Computed values

r2SCAN+rVV10 run on amorphous SiO2–Al2O3–TiO2 (71.1 mol% SiO2, 11.1 mol% Al2O3, 17.8 mol% TiO2) (remark: a learned potential made the glass; this method failed its lab check; its conductivities tend to be low) finished: Allen-Feldman thermal conductivity (600 K) = 1.13 W/(m K)
r2SCAN+rVV10 run on amorphous Nb2O5–La2O3–Al2O3 (50 mol% Nb2O5, 27 mol% La2O3, 23 mol% Al2O3) (remark: a learned potential made the glass; this method failed its lab check; its conductivities tend to be low) finished: Allen-Feldman thermal conductivity (100 K) = 0.393 W/(m K), Allen-Feldman thermal conductivity (150 K) = 0.538 W/(m K), Allen-Feldman thermal conductivity (200 K) = 0.643 W/(m K), Allen-Feldman thermal conductivity (250 K) = 0.718 W/(m K), Allen-Feldman thermal conductivity (400 K) = 0.845 W/(m K), Allen-Feldman thermal conductivity (500 K) = 0.886 W/(m K)
r2SCAN+rVV10 run on amorphous SiO2–Al2O3–GeO2 (62.5 mol% SiO2, 25 mol% Al2O3, 12.5 mol% GeO2) (remark: a learned potential made the glass; this method failed its lab check; its conductivities tend to be low) finished: Allen-Feldman thermal conductivity (100 K) = 0.454 W/(m K), Allen-Feldman thermal conductivity (150 K) = 0.642 W/(m K), Allen-Feldman thermal conductivity (200 K) = 0.774 W/(m K), Allen-Feldman thermal conductivity (250 K) = 0.869 W/(m K), Allen-Feldman thermal conductivity (400 K) = 1.03 W/(m K), Allen-Feldman thermal conductivity (500 K) = 1.09 W/(m K)
r2SCAN+rVV10 run on amorphous C (mass density 3.4 g cm⁻³) (remark: a learned potential made the glass; the glass is under strong stress; this method failed its lab check; its conductivities tend to be low) finished: Allen-Feldman thermal conductivity (100 K) = 0.480 W/(m K), Allen-Feldman thermal conductivity (150 K) = 1.04 W/(m K), Allen-Feldman thermal conductivity (200 K) = 1.66 W/(m K), Allen-Feldman thermal conductivity (250 K) = 2.25 W/(m K), Allen-Feldman thermal conductivity (400 K) = 3.59 W/(m K), Allen-Feldman thermal conductivity (500 K) = 4.15 W/(m K)
r2SCAN+rVV10 run on amorphous In36Zn36Sn28 oxide (remark: a learned potential made the glass; this method failed its lab check; its conductivities tend to be low) finished: Allen-Feldman thermal conductivity (600 K) = 0.875 W/(m K)
r2SCAN+rVV10 run on amorphous SnO2–In2O3–Al2O3 (65.8 mol% SnO2, 20.8 mol% In2O3, 13.4 mol% Al2O3) (remark: a learned potential made the glass; this method failed its lab check; its conductivities tend to be low) finished: Allen-Feldman thermal conductivity (600 K) = 0.910 W/(m K)
r2SCAN+rVV10 run on amorphous Si50Se30Ge20 (remark: a learned potential made the glass; this method failed its lab check; its conductivities tend to be low) finished: Allen-Feldman thermal conductivity (600 K) = 0.286 W/(m K)
r2SCAN+rVV10 run on amorphous Al2O3–Y2O3–SiO2–B2O3 (46.2 mol% Al2O3, 20.5 mol% Y2O3, 29.1 mol% SiO2, 4.3 mol% B2O3) (remark: a learned potential made the glass; this method failed its lab check; its conductivities tend to be low) finished: Allen-Feldman thermal conductivity (100 K) = 0.445 W/(m K), Allen-Feldman thermal conductivity (150 K) = 0.650 W/(m K), Allen-Feldman thermal conductivity (200 K) = 0.799 W/(m K), Allen-Feldman thermal conductivity (250 K) = 0.907 W/(m K), Allen-Feldman thermal conductivity (400 K) = 1.09 W/(m K), Allen-Feldman thermal conductivity (500 K) = 1.15 W/(m K)